DFT results

According to r2SCAN, ordered KAl$_{0.5}$Ga$_{0.5}$Se$_2$ (P1) has a mean electron effective mass of 0.35 electron masses.
At the r2SCAN level, MgZnHfO$_4$ (magnesium zinc hafnium oxide) (Imma) shows a mean electron effective mass of 0.39 electron masses.
According to r2SCAN, NaAuH$_2$S$_2$ (Pm) has a mean electron effective mass of 0.27 electron masses.
According to HSE06+D3(BJ), PoAsBr (P3m1) has a mean electron effective mass of 0.13 electron masses.
According to r2SCAN, C$_{12}$H$_{28}$NiP$_2$Se$_4$ (P2$_1$/c) (under 1.5 GPa) has a mean electron effective mass of 2.39 electron masses.
At the r²SCAN+D3(BJ) level, C17H22B10 (P-1) (at 4 GPa) (remark: doubtful) shows a mean electron effective mass of 2.79 electron masses.
At the r²SCAN-L level, SrB2O4 (Cccm) shows a mean electron effective mass of 0.90 electron masses.
According to rev-vdW-DF2, monochlorogermane (Cmc2$_1$) (under 4 GPa) has a mean electron effective mass of 0.45 electron masses.
According to r2SCAN, CsMg$_4$SbAs$_2$ (P4/mmm) (remark: doubtful) has a mean electron effective mass of 0.24 electron masses.
At the LDA level, C$_{14}$H$_{12}$O$_8$S$_4$ (P$\bar{1}$) shows a mean electron effective mass of 3.15 electron masses.
According to r²SCAN+rVV10, CuNCO (Cm) has a mean electron effective mass of 1.35 electron masses.
At the PBEsol level, ordered ZnS$_{0.5}$Se$_{0.25}$Te$_{0.25}$ (Pm) (biaxially strained by -2.4% in the (001) plane, cell otherwise fixed) shows a mean electron effective mass of 0.16 electron masses.
According to PBEsol, Ti$_4$PdPtNi$_2$Si$_4$ (Pm) has a mean electron effective mass of 1.30 electron masses.
According to PBEsol, lead(II) zirconate (R$\bar{3}$c) (+3% shear deformation between [1$\bar{1}$00] and [0001]) has a mean electron effective mass of 0.35 electron masses.
At the r2SCAN level, BaSrNH (P6$_3$mc) shows a mean electron effective mass of 3.15 electron masses.
According to r2SCAN, PbZn$_4$Se$_5$ (lead zinc selenide) (I$\bar{4}$m2) has a mean electron effective mass of 0.52 electron masses.